Computed values

[r²SCAN+D3(BJ)] In₄AlP₂As₃ (space group Imm2), neutral P vacancy defect (VP) (next to 4 In), 30-site supercell, all Δμ = 0 relative to the elemental phases: formation energy = 3.0 eV
[DFT (PBEsol)] Pd₇SnGe₂ (space group I4/mmm), (100) facet, 6.0 Å thick film: N(E) within ~0.2 eV of EF = 0.350 states/eV per atom
[GAM] CaH₄SeO₆ (space group C2/c), neutral O vacancy defect (VO) (next to 2 H), 24-site supercell, all Δμ = 0 relative to the elemental phases: formation energy = 3.3 eV
[HSE06+D3(BJ)] Ti₂VSe₆ (space group C2/m): mean atomic volume = 20 Å³/atom
[DFT (r2SCAN)] LaPtAuGa₂ (space group P4/nmm), (110) facet, 6.6 Å thick film: avg. NN distance rNN = 2.648 Å, distance between the top and bottom atomic planes of the slab = 4.594 Å, shortest interatomic distance d_min = 2.451 Å
[SCAN+rVV10] SrPdBi₂O₆ (space group R3), Te substituting for Bi (TeBi) (site 2 of 2), substituted fraction x = 1/8 (remark: doubtful: it includes the strain energy of another functional's geometry): substitution energy = 1.0 eV
[TASK] LuGaO₃ (space group R3̄c): average electron effective mass = 0.46 mₑ
[hybrid DFT (HSE06)] TaFeB (space group P6̄2m), (101̄0) facet, 10.2 Å thick film (remark: doubtful: it includes the strain energy of another functional's geometry): E_surf = 2.3 J/m2
[HISS] rock-salt YSb (space group Fm3̄m): calculated VBM–CBM gap = 0.0 eV
[DFT (r2SCAN)] Co2PdNi2 (space group R3m) (remark: doubtful: it includes the strain energy of another functional's geometry): E_form = 0.1 eV atom⁻¹
[MS-B86bl] Ba₂La₂SiGe₃ (space group Cm): N(E) within ~0.4 eV of EF = 0.658 states/eV per atom
[r²SCAN+rVV10] In₄Se₃S (space group Imm2), Sb substituting for Se (SbSe) (site 1 of 3), substituted fraction x = 1/12: net spin magnetic moment per cell = 0.924 μ_B, maximum local spin moment = 0.221 μ_B
[hybrid DFT (HSE06)] Rh₈Pd (space group I4/mmm), neutral Rh vacancy defect (VRh) (next to 1 Pd and 11 Rh), 27-atom simulation cell, Rh-rich chemical potentials (remark: doubtful: it includes the strain energy of another functional's geometry): formation energy = 1.9 eV
[DFT (PBEsol)] Ga4AlSb5 (space group I-4m2), Se substituting for Sb (site 1 of 3), 1 in 15: substitution energy = -0.1 eV
[r²SCAN+D3(BJ)] Zr₂Sn₂S₇Se (space group Pm): mean atomic volume = 24 Å³/atom
[DFT (r2SCAN)] LaNi₂SbN (space group Cmcm): E_form = -0.7 eV atom⁻¹
[DFT (PBEsol)] K₂AgCoH₆ (space group P3̄m1): a = 5.589 Å, length of lattice vector c = 5.027 Å
[rev-vdW-DF2] Co₂ZnSn₄ (space group R3̄m) (remark: doubtful: it includes the strain energy of another functional's geometry): E_form = -0.1 eV atom⁻¹
[PBEsol+DMFT] ZrNbTa₂Ge₂ (space group P4mm): largest local d moment surviving at long times in the paramagnet = 0.103 μ_B, instantaneous d-shell moment (maximum over sites) = 1.736 μ_B, quasiparticle mass enhancement 1/Z = 1.045
[DFT (PBEsol)] HfWC (space group P31m), Nb substituting for W (NbW), doped with 11.1% niobium: N(E) within ~0.4 eV of EF = 0.500 states/eV per atom
[HSE12s] Nb₃Pd₂Al₃ (space group P6̄2m): N(E) within ~0.4 eV of EF = 0.460 states/eV per atom
[hybrid DFT (HSE06)] RbPt₂Se₂S (space group C2/m): directionally averaged hole effective mass (harmonic mean) = 0.867 mₑ, excess enthalpy over a mechanical mixture of R3̄m RbPt₂Se₃ and R3̄m RbPt₂S₃ = 2.956 meV per atom
[DFT (r2SCAN)] CaInB2O6 (space group R-3), Ga substituting for In, 1 in 4: N(E) within ~0.4 eV of EF = 0.463 states/eV per atom
[DFT (r2SCAN)] InCuGa₂O₄ (space group P1̄), Br substituting for O (BrO) (site 2 of 4), substituted fraction x = 1/16: mean dopant-site bond length (CN = 4) = 2.755 Å, relative change in mean atomic volume = 9.447 %
[DFT (PBEsol)] WAlO₄ (space group P2₁/c), (010) facet, 9.0 Å thick film: work function Φ = 4.7 eV
[vdW-DF-cx] La₅Ga₂ (space group C2/c): N(E) within ~0.4 eV of EF = 1.284 states/eV per atom
[MS-PBEl] BiSbAsP (space group P1) (remark: doubtful: it includes the strain energy of another functional's geometry): E_form = 0.1 eV atom⁻¹
[DFT (PBEsol)] ZnSiO3 (space group Ibam), Nb substituting for Zn, 12.5% Nb: a = 9.343 Å, b = 10.83 Å, length of lattice vector c = 5.560 Å, mean dopant-site bond length (CN = 4) = 2.087 Å, relative change in mean atomic volume = 0.518 %
[AM05] La₅InSe₄ (space group I4/m) (remark: doubtful: it includes the strain energy of another functional's geometry): E_form = -1.7 eV atom⁻¹
[DFT (PBEsol)] InGa₃Se₄, Si substituting for Ga (SiGa) (site 1 of 3) in a sheet, doped with 16.7% silicon: calculated maximum gap around the Fermi energy = 1.216 eV, calculated electronic gap between occupied and empty levels = 0.000 eV
[MACE-MPA-0 (machine-learned potential)] In₂Al₃P₅ (space group C2): Voigt–Reuss–Hill shear modulus = 40.36 GPa, E_Hill = 105.2 GPa, Hill-averaged Poisson ratio = 0.303, Vickers hardness HV from an empirical formula = 6.094 GPa, polycrystalline longitudinal elastic wave velocity vl = 6.512 km s⁻¹, aggregate shear-wave velocity VS = 3.459 km s⁻¹
[HSEsol] 2H-NbSe₂ (space group P6₃/mmc), Cr substituting for Nb (CrNb), substituted fraction x = 1/8: maximum local spin moment = 3.034 μ_B